First-principles data

| formula | space group | theory | lowest q = 0 optical phonon frequency ν_opt (minus sign if imaginary) [cm-1] |
|---|---|---|---|
| ScTaH2 | #47 | PET-MAD-S 1.6 (machine-learned potential) | 180.7 |